Calculated properties

We ran DFT (LDA) on the neutral Si vacancy (next to 3 Ge and 1 Sn) in SnGeSi (space group P3m1) (24-atom cell) and found that its average DOS within approximately ±0.4 eV of the Fermi level is 0.236 states/eV per atom.

When a neutral Te-on-Cu antisite in a sheet of CuTe (32-atom cell) is calculated with DFT (PBEsol), the average DOS within approximately ±0.4 eV of the Fermi level is 0.418 states/eV per atom.

We ran DFT (PBE) on a substitutional Hf impurity at the Zr site in Zr2CN (space group R-3m) (1 in 14) and found that its average DOS within approximately ±0.4 eV of the Fermi level is 0.254 states/eV per atom.

We ran DFT (PBEsol) on NbTiC2 (space group P4/mmm) and found that its average DOS within approximately ±0.4 eV of the Fermi level is 0.307 states/eV per atom.

When Al3Cu2 (space group I4/mmm) is calculated with DFT (LDA), the average DOS within approximately ±0.4 eV of the Fermi level is 0.327 states/eV per atom.

When ScAgSn (space group P31m) is calculated with DFT (r2SCAN), the average DOS within approximately ±0.4 eV of the Fermi level is 0.255 states/eV per atom.

We ran DFT (LDA) on ordered MgAl0.25In0.75 (space group R-3m) and found that its average DOS within approximately ±0.4 eV of the Fermi level is 0.383 states/eV per atom and its MgAl–MgIn mixing energy (R-3m endmembers as reference) is 15.18 meV per atom.

When a substitutional Si impurity at the Ga site (next to 6 Gd and 3 Mg) in GaGdMg (space group P-62m) (11.1% Si) is calculated with DFT (PBEsol) (remark: doubtful), the average DOS within approximately ±0.4 eV of the Fermi level is 0.652 states/eV per atom and the spin polarization around the Fermi energy is -34.93 %.